Computed values

According to r2SCAN ΔSCF on HSE06 geometries, an As atom (bonded to 2 Ga at 2.49 Å and 2 In at 2.62 Å; 9.1 Å into the In0.5Ga0.5As from the interface) in a stack of Al2O3 on In0.5Ga0.5As(110) (remark: atoms' shifts narrowly missed their lab check; one small model of the interface; the alloy is an ordered stand-in) has a core-level As 3d binding-energy shift (relative to the mean line inside the In0.5Ga0.5As) of 0.01 eV.
At the r2SCAN ΔSCF level, F on As's site in zinc-blende GaAs (F-43m) (charge 0, atom: As with 4 Ga at 2.47 to 2.50 Å, 3.9 Å from the defect) (remark: such values missed their lab check; one k-point can split like atoms by about 0.3 eV) shows a core-level As 3d binding-energy shift (relative to the perfect crystal) of 0.10 eV, an initial-state part of the As 3d shift (relative to the perfect crystal) of 0.14 eV and a final-state (screening) part of the As 3d shift (relative to the perfect crystal) of -0.04 eV.
At the HSE06 ΔSCF on r2SCAN geometries level, the (H_i + As_Si) complex in alpha-quartz SiO2 (charge 0, atom: As with 3 O at 1.77 to 1.79 Å, part of the defect) (remark: such values missed their lab check) shows a core-level As 3d binding-energy shift (relative to As on Si's site at charge +1) of -3.11 eV.
At the r2SCAN ΔSCF level, the point defect As_Ga in CuAu-type In0.5Ga0.5As (In and Ga in alternate (001) planes (the real alloy is mostly random), charge 0, atom: As with 4 As at 2.58 to 2.63 Å, part of the defect) (remark: such values missed their lab check; one k-point can split like atoms by about 0.3 eV) shows a core-level As 3d binding-energy shift (relative to the perfect crystal) of 1.10 eV, an initial-state part of the As 3d shift (relative to the perfect crystal) of 1.20 eV and a final-state (screening) part of the As 3d shift (relative to the perfect crystal) of -0.10 eV.